First-principles data

ordered Ta₀.₇₅Nb₀.₂₅S₂ (space group R3̄m); MACE-MPA-0 (machine-learned potential) (remark: doubtful: it includes the strain energy of another functional's geometry); energy relative to the composition-weighted average of TaS₂ and NbS₂ in their R3̄m forms -4.292 meV/atom
tetragonal O₄Pb₃, Au replacing Pb (3-fold site), 1/12 substitution; vdW-DF-cx (remark: doubtful: it includes the strain energy of another functional's geometry); substitutional energy 3.09 eV
Rh-In-Sn compound Rh₂In₂Sn (space group P3̄m1); HISS+SOC; calculated electronic band gap 0.00 eV
KSb₂Se₄ (space group P1̄), Br replacing Se (site 1 of 4), 1/16 substitution; GGA-PBEsol; substitutional energy -0.14 eV
CGe₆Si₇ (space group R3), neutral F in an interstitial position, 28-atom host supercell, chemical potentials taken from the elemental phases; r²SCAN; energy of formation -1.67 eV
CaMgN₁₂ (calcium magnesium nitride) (space group F222); WC; cell volume per atom 12.3 Å3/atom
Br₆GeTlY (space group P312), neutral Br vacancy defect, 27-atom host supercell; GGA-PBEsol; net magnetic moment of the simulation cell (spin only) 1 μ_B; largest local magnetic moment (spin contribution) 0.331 μ_B
Pt-Sn compound Pt₂Sn₃ (space group P6₃/mmc), Ge replacing Pt, Ge doping level: 25%; HSE12s; near-Fermi-level density of states (DOS, window half-width ≈ 0.4 eV) 0.345 states/eV per atom